Calculated properties

Task: estimate the B3LYP-D4/C-PCM result for the HO<sub>2</sub>⁻-mediated scission of Ti-N in Ti(OH)<sub>3</sub>-NH<sub>2</sub> (oxidised-surface cluster model of Ti nitride) in water, without breaking the O-O bond of HO<sub>2</sub>⁻ (3 further explicit waters, etchant at 1 mol/L, a path on which the metal first binds the new group) (remark: this method missed its lab check; the metal has fewer neighbors than in many solids, so may react far more easily than its film; the metal may hold too few waters; ωB97M-V's barriers on metals are below measured ones).
Answer: Gibbs energy change at 25 °C on going from the structure at the foot of the ωB97M-V barrier to the one at its top 26.7 kJ/mol

Q: What does B3LYP-D4/C-PCM give for H<sub>3</sub>PO<sub>4</sub>-induced splitting of Si(OH)<sub>3</sub>-OSi(OH)<sub>2</sub>F (SiO<sub>2</sub> model cluster) at its Si–O bond under aqueous conditions (3 further explicit waters, etchant at 1 mol/L, associative path) (remark: this method missed its lab check)?
A: The Gibbs energy change at 25 °C on going from the structure at the foot of the ωB97M-V barrier to the one at its top is 60.2 kJ/mol.

Task: estimate the B3LYP-D4/C-PCM result for Si-P bond breaking in the cluster SiF<sub>3</sub>-PH<sub>2</sub>, modelling phosphorus-doped silicon, by OH⁻ in aqueous solution (3 further explicit waters, etchant at 1 mol/L, associative path) (remark: this method missed its lab check).
Answer: Gibbs energy change at 25 °C on going from the structure at the foot of the ωB97M-V barrier to the one at its top 69.2 kJ/mol

Q: What does B3LYP-D4/C-PCM give for the H<sub>3</sub>PO<sub>4</sub>-aided Si-O hydrolysis step in aqueous etching of Al silicate (cluster model SiF<sub>3</sub>-OAl(OH)<sub>2</sub>(H<sub>2</sub>O)) (3 further explicit waters, etchant at 1 mol/L, associative path) (remark: this method missed its lab check; the metal has fewer neighbors than in many solids, so may react far more easily than its film; the metal may hold too few waters; forms with a further bridge, which can be much lower, were left out)?
A: The Gibbs energy change at 25 °C on going from the structure at the foot of the ωB97M-V barrier to the one at its top is 53.6 kJ/mol.

Task: estimate the B3LYP-D4/C-PCM result for H<sub>2</sub>O<sub>2</sub>-mediated Sn–O bond scission in the SnO model cluster Sn(OH)-OSnOH in water without cleavage of the etchant's O–O bond (3 further explicit waters, etchant at 1 mol/L, a path on which the metal first binds the new group) (remark: this method missed its lab check; the metal has fewer neighbors than in many solids, so may react far more easily than its film; the metal may hold too few waters; ωB97M-V's barriers on metals are below measured ones; forms with a further bridge, which can be much lower, were left out).
Answer: Gibbs energy change at 25 °C on going from the structure at the foot of the ωB97M-V barrier to the one at its top 41.2 kJ/mol

Q: What does B3LYP-D4/C-PCM give for the aqueous cleavage of the Ge-O bond of Ge(OH)3-OSiH3 (a cluster model of SiGe's oxide) by water (1 further explicit water, in pure water, associative path) (remark: this method missed its lab check)?
A: The Gibbs energy change at 25 °C on going from the structure at the foot of the ωB97M-V barrier to the one at its top is 78.2 kJ/mol.

Task: estimate the B3LYP-D4/C-PCM result for the aqueous cleavage of the Si-C bond of SiF3-C≡CH (a cluster model of a low-k film, as made or after a plasma) by water (3 further explicit waters, in pure water, associative path) (remark: this method missed its lab check).
Answer: Gibbs energy change at 25 °C on going from the structure at the foot of the ωB97M-V barrier to the one at its top 86.2 kJ/mol